Simulation summary

| Compound | Symmetry | Case | Theory | Remark | Result |
|---|---|---|---|---|---|
| Hf3SnSe6Te2 | Cm | sheet, 1 layer | r²SCAN+D3(BJ) | - | cleavage energy 0.31 J/m2 |
| V2MoO6 | P42/mnm | (100) surface, 7.0 Å film | r²SCAN+rVV10 | doubtful: it includes the strain energy of another functional's geometry | surface energy 0.91 J/m2 |
| Mo$_2$O$_8$Zr | P-3m1, trigonal | Zn$_{Mo}$ defect, doped with 16.7% zinc | TASK | - | net spin moment of the cell 3.998 μB; largest spin moment on one atom 1.565 μB |
| Ta2V3W | R-3m | neutral V vacancy, 24-atom cell | LDA+U | - | density of states within about 0.4 eV of the Fermi level 0.853 states/eV per atom |
| CdPSe2S | C2/m | sheet, 2 layers | HSE06+D3 | - | mean distance to the nearest neighbour 2.231 Å; height between the outermost atoms 10.46 Å; mean spacing of the layers 6.882 Å |
| Ag2SnSi3As6 | P1 | - | PET-MAD-S 1.6 (machine-learned potential) | - | transverse speed of sound in a polycrystal 2.214 km/s; elastic Debye temperature 256.9 K |
| Cd$_4$HgS$_2$Se$_3$ | Cm, monoclinic | V$_{Se}^{0}$ defect (next to 4 Cd), 30-atom cell, μ$_i$ = μ$_i$(pure element) | HSE06 hybrid DFT | doubtful: it includes the strain energy of another functional's geometry | defect formation energy 3.12 eV |
| TaSnS4 | C2/m | sheet, 2 layers | mBEEF | - | density of states within about 0.2 eV of the Fermi level 0.403 states/eV per atom |
| BrHSZr | R3m, rhombohedral | two-dimensional crystal, 1L | HSE06+BSE | - | binding energy of the lowest direct exciton 0.902 eV; energy of the lowest bright exciton 2.098 eV |
| CaHf$_2$Ir$_2$ | Fmmm, orthorhombic | - | DFT (PBEsol) | - | computed band gap 0.00 eV |
| Al$_4$CuRuW$_2$ | Pmm2, orthorhombic | Cu$_{W}^{0}$ defect (14-fold site), 32-atom cell, μ$_i$ = μ$_i$(pure element) | r2SCAN meta-GGA | - | defect formation energy -0.37 eV |
| KP$_2$RbZn$_2$(11-20) | P-3m1, trigonal | thickness t = 6.1 Å | HSE06 hybrid DFT | - | computed band gap 1.79 eV |
| CoMoRu$_2$(11-20) | P-6m2, hexagonal | thickness t = 8.1 Å | HSE06 hybrid DFT | - | density of states within about 0.2 eV of the Fermi level 0.487 states/eV per atom; spin polarisation near the Fermi level 0.45 %; largest spin moment on one atom 2.344 μB |
| CdCl$_2$ | Fdd2, orthorhombic | - | DFT (PBEsol) | - | mean electron mass 0.46 m_e |
| AgNi$_2$Zr$_2$ | P4/mbm, tetragonal | - | SevenNet-l3i5 (machine-learned potential) | - | elastic constant C44 41.26 GPa; Poisson's ratio (Hill average) 0.365; longitudinal speed of sound in a polycrystal 4.839 km/s; transverse speed of sound in a polycrystal 2.232 km/s; elastic Debye temperature 293.5 K |
| GeMg$_2$O$_6$Si | P2$_1$/c, monoclinic | V$_{Si}^{0}$ defect, 40-atom supercell | r2SCAN meta-GGA | - | net spin moment of the cell 4 μB; largest spin moment on one atom 0.558 μB |